First-principles data

r2SCAN shifted to the HSE06 gap + SOC gives Cs2Pb3 in C2/c an ε_inf of 54.8, a RI at 589 nm of 3.10, an optical birefringence (λ → ∞) of 8.614, an optical anisotropy Δn (589 nm) of 0.839, an energy at which direct absorption first reaches 1 per micrometre of 0.25 eV and a theoretical absorption threshold measured from the band-gap energy of 0.08 eV.

r2SCAN+rVV10 shifted to the HSE06 gap gives C46H26Cl6 in P-1, #2 an ε_inf of 13.1, a RI at 589 nm of 2.11, an optical birefringence (λ → ∞) of 3.537, an optical anisotropy Δn (589 nm) of 1.062, an energy at which direct absorption first reaches 1 per micrometre of 0.44 eV and a theoretical absorption threshold measured from the band-gap energy of 0.01 eV.

r2SCAN+rVV10 shifted to the HSE06 gap predicts that F2ORu in Immm, #71 has an ε_inf of 12.6, an energy at which direct absorption first reaches 1 per micrometre of 2.32 eV, a theoretical absorption threshold measured from the band-gap energy of 0.10 eV, an energy at which direct absorption first reaches 10 per micrometre of 2.37 eV, a linear absorption coefficient (direct transitions, 589 nm) of 0.00 per μm and a photovoltaic efficiency limit of a 0.5 μm film from direct optical transitions of 15.7 %.